1. reaction Si3H8* → SiH3SiH2* + SiH3* on Si-terminated C54-TiSi2(111) precovered with 3.7 N(CH3)2 per nm², 1.36 nm² cell: harmonic transition-state theory on optB88-vdW//rev-vdW-DF2 (remark: the same calculation in rev-vdW-DF2 missed its lab check on clean surfaces' barriers; an adsorbed state may be short-lived; it may split as it lands; the layer rearranges into a higher form than its reference, and a lower one may exist; a lower path, on which other bonds change too, may exist) log10(kf/s⁻¹) at 200 °C -4.6, log10(kf/s⁻¹) at 300 °C -2.1, log10(kf/s⁻¹) at 400 °C -0.4
2. reaction Al(CH3CH(CH2)CH3)2(EtCp)* → Al(CH3CH(CH2)CH3)(EtCp)* + CH3CH(CH2)CH3* on Al/Co-terminated CoAl(110): harmonic transition-state theory on optB88-vdW//rev-vdW-DF2 (remark: the same calculation in rev-vdW-DF2 missed its lab check on barriers; the program warned about an electronic state; an adsorbate's ring lies on the surface, and has nearly left its metal) log10(kf/s⁻¹) at 200 °C 9.2, log10(kf/s⁻¹) at 300 °C 9.8, log10(kf/s⁻¹) at 400 °C 10.2, log10(k_rev/s⁻¹) at 300 °C, per site at unit coverages 5.4
3. surface reaction H2O2(ads) → 2 OH(ads) on Ir(111) with CH2CHCH2 preadsorbed at a coverage of 2.9 nm⁻², 1.03 nm² cell: harmonic transition-state theory on rev-vdW-DF2 (remark: this method missed its lab check on clean surfaces' barriers) log10(kf/s⁻¹) at 200 °C 12.3, log10(kf/s⁻¹) at 300 °C 12.3, log10(kf/s⁻¹) at 400 °C 12.4, log10(k_rev/s⁻¹) at 300 °C, per site at unit coverages -9.5
4. the reaction SiBr3* → SiBr2* + Br* on Si-terminated HfSi(210) (axes b < c < a): harmonic transition-state theory on RPBE//rev-vdW-DF2 log10(kf/s⁻¹) at 200 °C 12.1, log10(kf/s⁻¹) at 300 °C 12.2, log10(kf/s⁻¹) at 400 °C 12.2, log10(k_rev/s⁻¹) at 300 °C, per site at unit coverages 8.8
5. HCOOH* + Br* → HCOO* + HBr* on Mo(321) (6.3 Br/nm² precoverage), 1.11 nm² cell: harmonic transition-state theory on RPBE//rev-vdW-DF2 (remark: the layer rearranges into a higher form than its reference, and a lower one may exist) 200 °C forward rate constant per site at unit coverages, log10(k/s⁻¹) -0.4, 300 °C forward rate constant per site at unit coverages, log10(k/s⁻¹) 2.0, 400 °C forward rate constant per site at unit coverages, log10(k/s⁻¹) 3.7, log10(k_rev/s⁻¹) at 300 °C, per site at unit coverages 1.9
6. reaction Ru(cymene)(tmm)* → Ru(CH2C(CH)CH2)(cymene)* + H* on Ru(0001) precovered with 10.1 H per nm², 1.59 nm² cell, cymene: p-cymene, tmm: trimethylenemethane: harmonic transition-state theory on optB88-vdW//rev-vdW-DF2 (remark: the same calculation in rev-vdW-DF2 missed its lab check on clean surfaces' barriers; the search may have missed a lower arrangement of the layer; may be too fast, as any rise to the separated fragments isn't counted) log10(kf/s⁻¹) at 200 °C 10.9, log10(kf/s⁻¹) at 300 °C 11.3, log10(kf/s⁻¹) at 400 °C 11.6
7. reaction Rh(CH2CHCHCH2)(Cp)* → Rh(Cp)* + CH2CHCHCH2* on Rh(111) precovered with 5.7 NH per nm², 1.57 nm² cell: harmonic transition-state theory on RPBE//rev-vdW-DF2 (remark: an adsorbate's ring lies on the surface, and has nearly left its metal; an adsorbed state may be short-lived; the barrier may be too high, as the path starts above the reactants' lowest state; the saddle has no imaginary mode on a rigid slab; DFT didn't follow the whole path; may be too fast, as any rise to the separated fragments isn't counted; the reactant is unbound in this method, so this means little) log10(kf/s⁻¹) at 200 °C 3.6, log10(kf/s⁻¹) at 300 °C 5.3, log10(kf/s⁻¹) at 400 °C 6.4
8. the reaction Ni(tmeda)Cl* → Ni(tmeda)* + Cl* on Al-terminated NiAl(100), tmeda: tetramethylethylenediamine: harmonic transition-state theory on optB88-vdW//rev-vdW-DF2 (remark: the same calculation in rev-vdW-DF2 missed its lab check on barriers) log10(kf/s⁻¹) at 200 °C 10.9, log10(kf/s⁻¹) at 300 °C 11.2, log10(kf/s⁻¹) at 400 °C 11.4, log10(k_rev/s⁻¹) at 300 °C, per site at unit coverages 10.0
9. AlClF* → AlF* + Cl* step on Al-terminated D0₂₃-ZrAl3(110): harmonic transition-state theory on rev-vdW-DF2 (remark: this method missed its lab check on barriers) log10(kf/s⁻¹) at 200 °C 9.1, log10(kf/s⁻¹) at 300 °C 9.8, log10(kf/s⁻¹) at 400 °C 10.3, log10(k_rev/s⁻¹) at 300 °C, per site at unit coverages 11.4
10. reaction acac* → CH3C(CH)O* + CH3CO* on Co/Si-terminated CoSi2(110), acac: acetylacetonate: harmonic transition-state theory on rev-vdW-DF2 (remark: this method missed its lab check on barriers) log10(kf/s⁻¹) at 200 °C 7.5, log10(kf/s⁻¹) at 300 °C 8.6, log10(kf/s⁻¹) at 400 °C 9.4, log10(k_rev/s⁻¹) at 300 °C, per site at unit coverages 6.7
11. surface reaction CHCHCHCHCHCH_ads → CHCHCHCHCHC_ads + H_ads on single-crystal Pt(111): harmonic transition-state theory on RPBE//rev-vdW-DF2 log10(kf/s⁻¹) at 200 °C 5.7, log10(kf/s⁻¹) at 300 °C 7.0, log10(kf/s⁻¹) at 400 °C 7.9, log10(k_rev/s⁻¹) at 300 °C, per site at unit coverages 5.3
12. SiH3SiH2SiH2(ads) → SiH3SiH2(ads) + SiH2(ads) on mixed-terminated (Si/Ti) Ti5Si3(0001): harmonic transition-state theory on RPBE//rev-vdW-DF2 (remark: the program warned about an electronic state; an adsorbate has partly split; only an estimate, as no saddle converged) log10(kf/s⁻¹) at 200 °C 3.7, log10(kf/s⁻¹) at 300 °C 5.3, log10(kf/s⁻¹) at 400 °C 6.5